Simulation summary

1. Si dangling bond back-bonded to three Si atoms near the interface of a Si(001)/SiO2/ZrO2 stack, 0.6 Å deep in Si, interface 1, top SiO2/Si(001) interface: r²SCAN (remark: one site in one model; one charge is only metastable; the same calculation in HSE06 failed its lab check) defect level (+1/0) above EV of silicon -0.15 eV
2. N vacancy with added 2 F near the interface of Si3N4 on Si(001), at a depth of 0.1 Å in the Si from interface 1: r²SCAN (remark: one site in one model; one charge is only metastable; the same calculation in HSE06 missed its lab check) defect level (0/-1) above EV of silicon 1.03 eV
3. SiO2/Si(001) (model 3), Si dangling bond (backed by three Si, a model of the Pb1 centre) near the interface, at a depth of 1.1 Å in the Si from interface 1: r²SCAN (remark: one site in one model; one charge is only metastable; the same calculation in HSE06 failed its lab check) defect level (+1/0) above EV of silicon -0.14 eV, defect level (0/-1) above EV of silicon 0.83 eV
4. Si dangling bond (backed by three Si) near the interface of HfO2/SiO2 on Si(001) (model 2), 0.8 Å deep in Si, interface 1, top SiO2/Si(001) interface: HSE (remark: one site in one model; this method failed its lab check) defect level (0/-1) above EV of silicon 0.81 eV, energy from the 0/-1 defect level up to the conduction band minimum of silicon 0.32 eV, (0/-1) charge transition level above the VBM of amorphous SiO2 4.77 eV, trap depth below the conduction band of amorphous SiO2, 0/-1 transition 2.70 eV, (0/-1) charge transition level above the VBM of amorphous HfO2 4.13 eV, trap depth below the conduction band of amorphous HfO2, 0/-1 transition 1.42 eV
5. interstitial H near the interface of Si4O5N2 on Si(001), 2.4 Å into the Si from interface 1, bonded to 2 Si at charge +1, bonded to 1 Si at charge -1: HISS (remark: one site in one model; a metastable level in HSE06; its depth differs with its charge; the same calculation in HSE06 missed its lab check) defect level (+1/0) above EV of silicon 1.25 eV, defect level (0/-1) above EV of silicon 0.98 eV
6. Si dangling bond (backed by two Si and one O) with P in place of the Si near the interface of Al2O3 on Si(001), interface 2 (lower Si(001) face in contact with Al2O3), 0.6 Å into the Si: TASK (remark: one site in one model; the same calculation in HSE06 missed its lab check) defect level (-1/-2) above EV of silicon 0.62 eV
7. Si2N2O layer on Si(001), Si dangling bond (backed by three Si, a centre of the Pb family) near the interface, at a depth of 0.9 Å in the Si from interface 1: HISS (remark: one site in one model; the same calculation in HSE06 failed its lab check) defect level (+1/0) above EV of silicon 0.19 eV, defect level (0/-1) above EV of silicon 1.40 eV
8. H interstitial close to the Si(001)/HfO2 interface, 3.7 Å deep in the Si from interface 1, upper Si(001) surface facing HfO2, bonds to 2 Si at charge +1 vs. 1 Si at charge -1: HISS (remark: one site in one model; its depth differs with its charge; the same calculation in HSE06 missed its lab check) defect level (+1/-1) above EV of silicon 1.11 eV